With DFT-r2SCAN, we obtain for In2GaP3 (P3m1) (-2.25% biaxial strain in the (0001) plane) (remark: without LO-TO splitting) a highest optical phonon frequency at Γ of 372 cm⁻¹.

With AM05, we obtain for manganese copper nitride (P-4m2) a near-Fermi-level density of states (DOS, window half-width ≈ 0.4 eV) of 0.860 states/eV per atom and a largest local spin magnetic moment μ_spin of 2.431 μ_B. Experiment gives Mn3CuN (tetragonal, P4/mmm) an ordered moment of 2.85 μB (for Mn, Mn I and II sites, approximate).

Calculations on Ti2PtS3Se3 (P3m1) with r2SCAN+D3(BJ) yield a density of 5.579 g/cm3, a mean nearest-neighbour (NN) spacing of 2.452 Å, a unit cell dimension a of 3.528 Å and an average Ti-site bond length (6 nearest neighbors) of 2.495 Å.

Calculations on CdIn2Te2Se2 (C2) with PET-OMAD-S (machine-learned potential) yield a Debye temperature (elastic) of 168.9 K.